First-principles data

We ran r2SCAN meta-GGA on Hf5Al3 (P6_3/mcm) and found that its plasma frequency is 2.42 eV, its root-mean-square Fermi velocity is 2.33 ×10⁵ m/s, its ρ_0 × λ is 21.2 ×10⁻¹⁶ Ω m², its smallest principal plasma frequency is 2.31 eV, its largest principal plasma frequency is 2.63 eV and its resistivity–mean free path product along the best axis is 17.2 ×10⁻¹⁶ Ω m².
When HfZrTiPd4As4 (Pm) is calculated with r2SCAN meta-GGA, the plasma frequency is 0.82 eV, the root-mean-square Fermi velocity is 2.22 ×10⁵ m/s, the ρ_0 × λ is 175 ×10⁻¹⁶ Ω m², the smallest principal plasma frequency is 0.57 eV, the largest principal plasma frequency is 1.01 eV and the resistivity–mean free path product along the best axis is 106 ×10⁻¹⁶ Ω m².
When Y2CuZn2 (Immm) is calculated with r2SCAN meta-GGA, the plasma frequency is 3.71 eV, the root-mean-square Fermi velocity is 3.73 ×10⁵ m/s, the ρ_0 × λ is 14.8 ×10⁻¹⁶ Ω m², the smallest principal plasma frequency is 3.04 eV, the largest principal plasma frequency is 4.02 eV and the resistivity–mean free path product along the best axis is 12.6 ×10⁻¹⁶ Ω m².
When CaRhIrAs2 (I-4m2) is calculated with r2SCAN meta-GGA, the plasma frequency is 4.22 eV, the root-mean-square Fermi velocity is 5.92 ×10⁵ m/s, the ρ_0 × λ is 17.0 ×10⁻¹⁶ Ω m², the smallest principal plasma frequency is 4.06 eV, the largest principal plasma frequency is 4.51 eV and the resistivity–mean free path product along the best axis is 15.5 ×10⁻¹⁶ Ω m².
When Ta5GaSi2 (I4/mcm) is calculated with r2SCAN meta-GGA, the plasma frequency is 2.74 eV, the root-mean-square Fermi velocity is 4.75 ×10⁵ m/s, the ρ_0 × λ is 32.6 ×10⁻¹⁶ Ω m², the smallest principal plasma frequency is 2.58 eV, the largest principal plasma frequency is 3.03 eV and the resistivity–mean free path product along the best axis is 27.0 ×10⁻¹⁶ Ω m².
We ran r2SCAN meta-GGA on Y3Zn4Ga4 (Immm) and found that its plasma frequency is 4.16 eV, its root-mean-square Fermi velocity is 5.37 ×10⁵ m/s, its ρ_0 × λ is 16.3 ×10⁻¹⁶ Ω m², its smallest principal plasma frequency is 2.77 eV, its largest principal plasma frequency is 5.21 eV and its resistivity–mean free path product along the best axis is 9.95 ×10⁻¹⁶ Ω m².
We ran r2SCAN meta-GGA on HfTi3Zn2 (P4mm) and found that its plasma frequency is 3.72 eV, its root-mean-square Fermi velocity is 3.14 ×10⁵ m/s, its ρ_0 × λ is 12.0 ×10⁻¹⁶ Ω m², its smallest principal plasma frequency is 3.01 eV, its largest principal plasma frequency is 4.03 eV and its resistivity–mean free path product along the best axis is 10.3 ×10⁻¹⁶ Ω m².
We ran r2SCAN meta-GGA on CuAuTe2Se2 (P2/c) and found that its plasma frequency is 0.42 eV, its root-mean-square Fermi velocity is 2.49 ×10⁵ m/s, its ρ_0 × λ is 741 ×10⁻¹⁶ Ω m², its smallest principal plasma frequency is 0.29 eV, its largest principal plasma frequency is 0.51 eV and its resistivity–mean free path product along the best axis is 534 ×10⁻¹⁶ Ω m².
When La5Sn3P (P6_3/mcm) is calculated with r2SCAN meta-GGA, the plasma frequency is 0.54 eV, the root-mean-square Fermi velocity is 1.93 ×10⁵ m/s, the ρ_0 × λ is 348 ×10⁻¹⁶ Ω m², the smallest principal plasma frequency is 0.50 eV, the largest principal plasma frequency is 0.62 eV and the resistivity–mean free path product along the best axis is 287 ×10⁻¹⁶ Ω m².
When Ni2SnBi (Pmmn) is calculated with r2SCAN meta-GGA, the plasma frequency is 5.33 eV, the root-mean-square Fermi velocity is 5.83 ×10⁵ m/s, the ρ_0 × λ is 11.3 ×10⁻¹⁶ Ω m², the smallest principal plasma frequency is 4.34 eV, the largest principal plasma frequency is 6.33 eV and the resistivity–mean free path product along the best axis is 8.07 ×10⁻¹⁶ Ω m².
We ran r2SCAN meta-GGA on Eu2RhPdGa4 (Amm2) and found that its plasma frequency is 3.83 eV, its root-mean-square Fermi velocity is 3.88 ×10⁵ m/s, its ρ_0 × λ is 15.0 ×10⁻¹⁶ Ω m², its smallest principal plasma frequency is 3.47 eV, its largest principal plasma frequency is 4.22 eV and its resistivity–mean free path product along the best axis is 11.9 ×10⁻¹⁶ Ω m².
When Ta7Mo (R-3m) is calculated with r2SCAN meta-GGA, the plasma frequency is 5.86 eV, the root-mean-square Fermi velocity is 4.67 ×10⁵ m/s, the ρ_0 × λ is 7.30 ×10⁻¹⁶ Ω m², the smallest principal plasma frequency is 5.68 eV, the largest principal plasma frequency is 6.19 eV and the resistivity–mean free path product along the best axis is 6.95 ×10⁻¹⁶ Ω m².
We ran r2SCAN meta-GGA on Ni2Au2In (P4/mbm) and found that its plasma frequency is 3.91 eV, its root-mean-square Fermi velocity is 4.56 ×10⁵ m/s, its ρ_0 × λ is 16.6 ×10⁻¹⁶ Ω m², its smallest principal plasma frequency is 3.74 eV, its largest principal plasma frequency is 4.23 eV and its resistivity–mean free path product along the best axis is 15.2 ×10⁻¹⁶ Ω m².
When Ni2Pt2Cu (Immm) is calculated with r2SCAN meta-GGA, the plasma frequency is 5.47 eV, the root-mean-square Fermi velocity is 4.43 ×10⁵ m/s, the ρ_0 × λ is 8.78 ×10⁻¹⁶ Ω m², the smallest principal plasma frequency is 4.49 eV, the largest principal plasma frequency is 6.50 eV and the resistivity–mean free path product along the best axis is 6.43 ×10⁻¹⁶ Ω m².
We ran r2SCAN meta-GGA on ZnGa8Al2 (P4/mmm) and found that its plasma frequency is 8.77 eV, its root-mean-square Fermi velocity is 12.1 ×10⁵ m/s, its ρ_0 × λ is 8.21 ×10⁻¹⁶ Ω m², its smallest principal plasma frequency is 7.90 eV, its largest principal plasma frequency is 9.17 eV and its resistivity–mean free path product along the best axis is 7.61 ×10⁻¹⁶ Ω m².
We ran r2SCAN meta-GGA on Sc2Ni5As3 (Cmc21) and found that its plasma frequency is 2.38 eV, its root-mean-square Fermi velocity is 2.29 ×10⁵ m/s, its ρ_0 × λ is 21.9 ×10⁻¹⁶ Ω m², its smallest principal plasma frequency is 1.85 eV, its largest principal plasma frequency is 3.09 eV and its resistivity–mean free path product along the best axis is 13.8 ×10⁻¹⁶ Ω m².